Calculated properties

substitutional Al on an In site near the amorphous HfO2/amorphous In3GaZn2O8 interface, 3.3 Å into the a-In3GaZn2O8 from interface 1 by r2SCAN meta-GGA (remark: one site in one model; a metastable level in HSE06; the glass itself may hold the carrier; includes a wider rearrangement of the stack; the same calculation in HSE06 missed its lab check) -> +2/+1 trap level above the valence band edge of amorphous In3GaZn2O8 0.20 eV
a-Al2O3/a-In3GaZn2O8 interface with a nearby oxygen vacancy, 2.2 Å into the a-Al2O3 from interface 1 by HSE06 hybrid DFT (remark: one site in one model; one charge is only metastable; this method missed its lab check) -> +1/0 trap level above the valence band edge of amorphous In3GaZn2O8 2.58 eV